Simulation summary

At the r²SCAN level, the (151) surface of Mg2Pd3Au (Cmmm, #65) shows a work function Φ of 4.3 eV.

At the r²SCAN+rVV10 level, the (301) surface of PrPd2Sn4 (Pnma, #62) (remark: perhaps lowered by a distortion) shows a γ_surf of 0.8 J m-2.

According to r²SCAN+rVV10, AgCdF3 (Pnma, #62) has a theoretical minimum direct energy gap of 1.39 eV.

According to r²SCAN, CaZrMn4Si4 (P4/mmm, #123) has a ΔHf of -0.5 eV atom⁻¹.